DFT results

Calculations on magnesium on the gallium site at the undissociated screw dislocation in gallium arsenide GaAs (F-43m) (Burgers vector 1/2⟨110⟩, line along ⟨110⟩, core structure: glide set, reconstructed with a double period, one defect per 16.0 Å of line) with r2SCAN yield a distance from Mg to its nearest atom (at the core, charge -1) of 2.57 Å, a Löwdin charge of Mg (at the core, charge -1) of 1.44 e, a distance of its best site from the core's centre (charge -1) of 2.8 Å and an excess Voronoi volume of its best site in the clean core (charge -1) of 5.6 %.